First-principles data

Q: What does DFT (PBEsol) give for In4AlN3As2 in Cm (uniaxial strain ∥ [010]: -2%)?
A: The volume is 18.3 Å³/atom.

Task: estimate the r2SCAN meta-GGA result for ScTiCu4In2 in P4/mmm (P4/mmm ordering, 100% unlike pairs).
Answer: volume 15.5 Å³/atom

Q: What does PET-OMAD-S (machine-learned potential) give for In2Al2SeS3 in C2/m?
A: The volume is 25.9 Å³/atom.

Task: estimate the MACE-MPA-0+D3(BJ) (machine-learned potential) result for C4H5NO4Se in P-1 (+1.6% uniaxial strain along [010]).
Answer: volume 11.3 Å³/atom

Q: What does rVV10 give for C18H10Cl2P2O4 in P2_1/c?
A: The volume is 11.1 Å³/atom.

Q: What does DFT (PBEsol) give for Pd3Co2In2 in C2/m ((100) plane strained biaxially by +3%)?
A: The volume is 15.1 Å³/atom.

Q: What does DFT (PBEsol) give for Y4AuAsSe2 in P2/m?
A: The volume is 23.8 Å³/atom.

Q: What does MACE-MPA-0 (machine-learned potential) give for GaBN2 in P3m1?
A: The volume is 8.7 Å³/atom.